DFT results

crystal, symmetry, system, functional, remark, result
Cs4CdZnGe2, C2/m, under biaxial strain of -3% in the (001) plane, r²SCANh, -, "calculated direct gap E_g,dir 1.075 eV"
ScMnPt4, F-43m, -, AM05, doubtful: it includes the strain energy of another functional's geometry, formation energy from the elements -0.5 eV/atom